Formula	System	Functional	Remark	Result
N2H4 adsorbed on the (111) face of iridium already covered with 1.9 cyclopentadienyl ligands per square nanometer	simulation cell of 1.61 nm² in the surface plane	RPBE//rev-vdW-DF2	the same calculation in rev-vdW-DF2 missed its lab check on clean surfaces; the layer has a lower arrangement that the search missed	E$_{ads}$ (negative if bound) -0.50 eV
a free-standing (010) film of 2 cation layers cut from polar orthorhombic (Pca21) ZrO2	polar axis c, with 2 × (O replaced by 2 F) on each face per 27 Å² cell	LDA on r²SCAN+rVV10 geometries	not checked against measurements; it may have no barrier to the lower form; only metastable	E$_{surf}$ (mean of both faces, relative to the crystal and free HF and H2O at 0 K) -0.97 J m-2; energy above the monoclinic bulk (space group P21/c), with HF and H$_{2}$O referenced to the free molecules at 0 K -776.0 meV per cation